compound & space group & theory & result \\
\hline
TaNiRhZn & I-4m2 & hybrid DFT (HSE06) & volume 14 Å3/atom \\
Al7P3As2Sb2 & R3m, rhombohedral & PET-OMat-S (machine-learned potential) & softest optical mode frequency at q = 0 (negative if unstable) 35.82 cm⁻¹; Tr(κL)/3 at 300 K 19.09 W/m·K; lattice thermal conductivity κ⊥ (normal to c) at 300 K 23.43 W/m·K; lattice thermal conductivity κL along c at 300 K 10.39 W/m·K; directionally averaged lattice thermal conductivity at 300 K without isotope scattering 19.19 W/m·K \\